LaPS [Pnma], evaluated at temperature T = 300 K
functional: DFT-r2SCAN
κ_ph ∥ a: 5.0 W/m-K
b-axis lattice thermal conductivity: 7.4 W/m-K
c-axis lattice thermal conductivity: 2.9 W/m-K

CaV2O2F8 [C2/m], electron transport
functional: r2SCAN + spin-orbit coupling
remark: The electrons are so heavy that they may hop rather than move in bands, which the calculation assumes
thermopower S with 1e+18 carriers/cm³ at 600 K: -846 μV K⁻¹
thermopower S with 1e+19 carriers/cm³ at 600 K: -647 μV K⁻¹
thermopower S with 1e+20 carriers/cm³ at 600 K: -449 μV K⁻¹
thermopower S with 1e+21 carriers/cm³ at 600 K: -249 μV K⁻¹